According to r2SCAN-L, AuInSn2 (P4mm) (remark: doubtful) has a Fermi-surface average of v_F of 8.236 10⁵ m/s.
According to HSE, TiPtGe (P-6m2) (remark: doubtful) has a Fermi-surface average of v_F of 2.716 10⁵ m/s.
According to GGA-PBEsol, Cd3Cu (Pmm2) (same cell size and shape as Ag3Cu) (remark: doubtful) has a Fermi-surface average of v_F of 13.01 10⁵ m/s.
At the r²SCAN level, AgYSn2 (P4/mmm) (remark: doubtful) shows a Fermi-surface average of v_F of 6.614 10⁵ m/s.
According to MS-B86bl, Pd2PtSn (P4/mmm) ((001) in-plane biaxial strain of -3%) has a Fermi-surface average of v_F of 2.672 10⁵ m/s, a strain energy of 28.30 meV atom⁻¹ and an average in-plane stress (tensile positive) of -9.425 GPa.
According to WC+SOC, LaPt2Sn (R-3m) (remark: doubtful) has a Fermi-surface average of v_F of 6.019 10⁵ m/s.
According to DFT-LDA, BiTe3 (P4/mmm) has a Fermi-surface average of v_F of 11.95 10⁵ m/s.
At the SCAN+rVV10 level, InSnSb (P3m1) (same cell size and shape as AuSnSb) (remark: doubtful) shows a Fermi-surface average of v_F of 9.950 10⁵ m/s.
At the r²SCAN level, V2MoRu (Fm-3m) (remark: doubtful) shows a Fermi-surface average of v_F of 3.186 10⁵ m/s.
According to GGA-PBEsol, SrCuAg (P-6m2) (remark: doubtful) has a Fermi-surface average of v_F of 6.708 10⁵ m/s.
According to DFT-LDA, moncheite (platinum ditelluride) (remark: doubtful) has a Fermi-surface average of v_F of 5.613 10⁵ m/s.
At the vdW-DF-cx level, Sr2RhGa (R3m) (remark: doubtful) shows a Fermi-surface average of v_F of 4.151 10⁵ m/s.
At the GGA-PBEsol level, TaAu2Cu (P4mm) (remark: doubtful) shows a Fermi-surface average of v_F of 4.792 10⁵ m/s.
According to DFT-LDA, Sc2InTe (R3m) (same cell size and shape as Sc2InSe) (remark: doubtful) has a Fermi-surface average of v_F of 2.940 10⁵ m/s.
According to optB88-vdW, SrAgLaIn (P4mm) (same cell size and shape as SrMgLaIn) (remark: doubtful) has a Fermi-surface average of v_F of 2.794 10⁵ m/s.
According to MS0, TaNbAu2 (P4/mmm) (same cell size and shape as TaNbPd2) (remark: doubtful) has a Fermi-surface average of v_F of 4.684 10⁵ m/s.
At the DFT-LDA level, ZrTiCuIn (P4mm) (remark: doubtful) shows a Fermi-surface average of v_F of 2.515 10⁵ m/s.
At the DFT-LDA level, NbMo3 (P4/mmm) (remark: doubtful) shows a Fermi-surface average of v_F of 6.888 10⁵ m/s.
At the r2SCAN+SOC level, Au3Al (R-3m) (remark: doubtful) shows a Fermi-surface average of v_F of 6.995 10⁵ m/s.
According to DFT-LDA, MgPt2Al (P4/mmm) (remark: doubtful) has a Fermi-surface average of v_F of 9.829 10⁵ m/s.
According to r2SCAN+rVV10, Cu3Sn (I4/mmm) (remark: doubtful) has a Fermi-surface average of v_F of 10.43 10⁵ m/s.
At the r2SCAN+SOC level, Zr2NbAu (P4/mmm) (remark: doubtful) shows a Fermi-surface average of v_F of 3.802 10⁵ m/s.
At the GGA-PBEsol level, MgCuIn (I4mm) (remark: doubtful) shows a Fermi-surface average of v_F of 9.716 10⁵ m/s.
According to SOGGA11, Ba2IrCu (R3m) (remark: doubtful) has a Fermi-surface average of v_F of 2.294 10⁵ m/s.